| Formula | Space group | Case | Functional | Remark | Result |
|---|---|---|---|---|---|
| 4H-SiC | P63mc | S on C's site next to a vacancy of Si, on the hexagonal site of C and the quasi-cubic site of Si, net spin 2 μB at charge 0 and 1 μB at charge -1 | HSE06 + one-dimensional multiphonon theory | the spin is unsure; the carrier moves to other atoms on the way, and a lower barrier may exist; from an extrapolated curve; other routes probably dominate; such values missed their lab check badly, and real capture can be far faster | direct MPE hole capture cross section at 300 K (initial charge -1) 1.4e-23 cm²; direct MPE hole capture cross section at 150 K (initial charge -1) 2e-23 cm²; direct MPE hole capture cross section at 450 K (initial charge -1) 1.8e-23 cm²; direct multiphonon rate coefficient for hole capture at T = 300 K into the defect with initial charge q = -1 1.2e-16 cm³/s; local Arrhenius activation energy of the cross-section for capturing a hole at charge -1, near 300 K 0.00 eV |
| the aqueous conversion of [Pb(C3H2O4)2(H2O)]²⁻ (distorted seesaw, singlet, ligand bound by 3 carboxyl O) to [Pb(C3H2O4)2]²⁻ (seesaw, singlet, ligand bound by 4 carboxyl O) | - | balanced by liquid water; ligand, in any protonation state: malonate | LC-ωPBE-D3(BJ)/SMD//B3LYP-D4 with no outer waters | not checked against measurements | ΔG° at 25 °C -15.9 kJ mol⁻¹ |
| 2H-moly disulfide | P63/mmc | V_S–Se_S center, 2H polytype, at the measured lattice, charge 0, atom: S with 3 Mo at 2.36 to 2.37 Å, 3.2 Å from the defect | DFT (r2SCAN) | - | ground-state Bader charge of S -0.65 e; defect-induced change in the Bader charge on sulfur -0.03 e |
| unmodified gold (111) | - | ordered monolayer of the amine C4H11N (R-NH2 → RNH2*, R = butyl), 2-molecule cell, 5.49 molecules/nm² | rev-vdW-DF2 | this kind of calculation missed its lab check; without the herringbone reconstruction; not every molecule is bonded to the surface | ML thickness (top atom of uncoated substrate to top atom of film, leaving out H) 7.5 Å |
| clean θ-TaN(0001) (Ta-terminated) | - | ordered monolayer of the phosphonic acid C10H6F17O3P (R-PO(OH)2 → RPO3H* + ½ H2, R = 1H,1H,2H,2H-perfluorodecyl), 2-molecule cell, 3.84 molecules/nm² | rev-vdW-DF2 | this kind of calculation missed its lab check; a head's P has sunk onto the metal, so it's no plain phosphonate; a packing that reacted further is lower, so the layer may not last; a proton has passed between the heads, so the equation gives their average form | ML thickness (top atom of uncoated substrate to top atom of film, leaving out H) 15.6 Å |
| amorphous Ga2O3 | - | O atom (neighbours Ga at 1.87 Å (which has 4 O), Ga at 1.91 Å (3 O), Ga at 1.95 Å (5 O); 3.55 Å from the defect) at an O vacancy (charge 0; the missing O was bonded to 4 Ga; nearest metals Ga at 2.0 Å, Ga at 2.1 Å, Ga at 2.3 Å, Ga at 2.3 Å and Ga at 3.1 Å) | LAK with a full core hole on r2SCAN geometries | such values missed their lab check; a learned potential made the glass | O K-edge NEXAFS onset shift referenced to the same atom without the defect -1.16 eV; O K-edge XANES centroid shift (same atom, with defect minus without) -0.04 eV |
| amorphous In-Ga-Zn-O (In:Ga:Zn = 2:3:1) | - | H atom (neighbours Ga at 1.53 Å (which has 3 O); nearest O at 2.55 and 2.57 Å) at interstitial H (charge -1; as H on metal; nearest metals Ga at 1.5 Å, Ga at 2.4 Å, Ga at 2.8 Å, Ga at 3.1 Å and Ga at 3.3 Å) | DFT (r2SCAN) | such values missed their lab check, which had only other elements; a learned potential made the glass; usually not the lowest form at this charge; includes a lasting rearrangement of the glass | ²H quadrupolar coupling constant (C_Q) 0.083 MHz; electric-field-gradient (EFG) asymmetry η 0.11 |
| anatase titanium(IV) oxide | I41/amd | Ni_Ti, charge -1, spin 1/2, about D2d symmetry, nucleus: O with 1 Ni at 1.85 Å and 2 Ti at 1.95 Å, 1.85 Å from the atom with the most spin, mean of 2 alike | hybrid DFT (HSE06) | - | ¹⁷O principal hyperfine coupling constant (smallest in magnitude) 8.93 MHz; ¹⁷O A-tensor eigenvalue of intermediate magnitude -10.4 MHz; principal component of A(¹⁷O) with the largest absolute value -10.5 MHz; core contribution to the ¹⁷O Fermi contact term -7.29 MHz |
| MoC | P-6m2 | Be on C's site | PBEsol on r2SCAN geometries | not checked against measurements | dissolution energy of Be with bulk Be and diamond as reference states 3.13 eV |
| indium gallium zinc oxide | P2/m | F_i–Li_Zn center, Ga and Zn ordered in rows, charge -1, spin 1/2, about C1 symmetry, nucleus: Zn with 5 O at 1.97 to 2.12 Å, 2.12 Å from the atom with the most spin | hybrid DFT (HSE06) | the isotropic part lacks core polarization | principal component of A(⁶⁷Zn) with the smallest absolute value -17.8 MHz; ⁶⁷Zn HFC tensor eigenvalue of intermediate magnitude -20.7 MHz; principal component of A(⁶⁷Zn) with the largest absolute value -21.8 MHz |
| MgZnO2 (Pmc2₁) with 6.25% H substitution for O (2.6×10²¹ cm⁻³) | - | ordered alloy, periodic array of neutral dopants, site beside 2 Mg and 2 Zn, at the undoped r2SCAN lattice, site symmetry m, no spin-orbit coupling | HSE06 on r2SCAN geometries | this method missed its lab check; another form is close in energy, and other methods may prefer it | shift of the absorption onset to higher energy on filling the rigid bands of the undoped host with as many electrons 1.617 eV; m*_opt (undoped host, rigid bands, same electron concentration) 0.575 mₑ; unscreened plasma energy of the undoped host in the rigid-band approximation at the same electron concentration 2.52 eV |
| nitrogen-vacancy–hydrogen complex near the interface of Al2O3-capped GaN(0001) | - | 6.2 Å into the GaN from its (000-1) nitrogen-face interface with Al2O3 (interface 2) | HISS | one site in one model; not checked against measurements | binding energy with respect to atomic H (positive = exothermic binding), q = +1 → +1 1.29 eV; binding energy with respect to atomic H (positive = exothermic binding), q = 0 → 0 2.41 eV; E_bind(H) (isolated-atom reference, exothermic positive, EF = E_CBM of GaN) 1.96 eV |